{"compound": "Pd2Si (dipalladium silicide)", "space_group": "P-62m", "system": "0.2 at.% excess Pd", "method": "RPBE + transition-state theory with r2SCAN vibrations", "remark": "the same calculation in r2SCAN missed its lab check on diffusion in compounds; the vibrations may not be converged with the k-points; may not be converged with the cell's size; the crystal distorts easily, so it may depend on the cell; may be far off, as the crystal is nearly unstable; a lower path may exist", "log10[Df.u. (cm² s⁻¹)] for net mass transport, not tracer diffusion, at 100 °C, ∥ c": -12.6, "log10[Df.u. (cm² s⁻¹)] for net mass transport, not tracer diffusion, at 300 °C, ∥ c": -9.8, "log10[Df.u. (cm² s⁻¹)] for net mass transport, not tracer diffusion, at 400 °C, ∥ c": -9.1}